First-principles data

Ga1 In2 Ir2 Ni1 Ti3 (#38) by r²SCAN -> bulk modulus 168 GPa
InTaSe2 (P-6m2) by r²SCAN -> quadrupole coupling size (Ta) 824 MHz, highest NQR line (Ta) 177 MHz, field gradient Vzz (Se) 0.48 ×10²¹ V/m², field gradient's asymmetry (Se) 0.00
Ba6 Co5 O24 Si6 Zn1 (#1) by r2SCAN+U -> mean Bader basin volume (Ba) 24.9 Å³, mean Bader basin volume (Zn) 11.0 Å³, mean Bader basin volume (Co) 11.6 Å³, mean Bader basin volume (Si) 2.8 Å³, mean Bader basin volume (O) 16.3 Å³
Ag2 Rb2 Sn1 Te4 (#42) by HSE -> calculated band gap 1.11 eV
Cu1 Ga2 Y3 (#62) by r²SCAN -> states at the Fermi level per eV per atom of its element (Y 4d) 0.77, states at the Fermi level per eV per atom of its element (Cu 3d) 0.14, states at the Fermi level per eV per atom of its element (Ga 4s) 0.013, states at the Fermi level per eV per atom of its element (Ga 4p) 0.64
F6 Ga1 Rb1 Sr1 (#149) by r²SCAN -> mean Bader basin volume (Rb) 28.0 Å³, mean Bader basin volume (Sr) 17.9 Å³, mean Bader basin volume (Ga) 6.5 Å³, mean Bader basin volume (F) 17.5 Å³
PtCu4Au3 (I4/mmm) by r²SCAN -> mean interband ε2 from 800 to 2500 nm 26
As2 La1 Ni2 Zr1 (#164) by r²SCAN -> unscreened plasma energy of free electrons 3.29 eV, least unscreened plasma energy over polarisations 2.64 eV, lowest plasmon 15.47 eV, sunlight absorbed by an opaque piece 54 %, daylight through a 10 nm film 33 %, width of hyperbolic range 0.00 eV
C1 In2 Pd2 Rh4 (#123) by r²SCAN -> colour CIELAB (L*) 84, colour CIELAB (a*) 1, colour CIELAB (b*) 6, colour CIELAB (C*) 6
Ga1 Mg2 N4 Ta1 (#31) by r²SCAN -> energy above hull 62 meV/atom, cohesive energy 5.27 eV/atom, density 5.84 g/cm³, formation energy with spin-orbit coupling -1.093 eV/atom
Cu2 Ga1 Si1 Y1 (#107) by r²SCAN -> field gradient Vzz (Ga) 0.66 ×10²¹ V/m², field gradient's asymmetry (Ga) 0.00, quadrupole coupling size (Ga) 2.74 MHz, highest NQR line (Ga) 1.37 MHz, field gradient Vzz (Si) 2.11 ×10²¹ V/m², field gradient's asymmetry (Si) 0.00
Cl8 K3 Li1 Mg2 (#164) by r2SCAN+rVV10 -> electrons per atom (filled shells, K 3p) 6.0, band centre from the valence band top (filled shells, K 3p) -11.44 eV, electrons per atom (filled shells, Cl 3p) 5.8, band centre from the valence band top (filled shells, Cl 3p) -1.11 eV